Computed values

- Hf4S4TeSe3 in P1, No. 1: DFT (LDA) (remark: doubtful: it includes the strain energy of another functional's geometry) ΔH_mix relative to HfSSe (C2/m) and HfSTe (C2/m) 5.510 meV per atom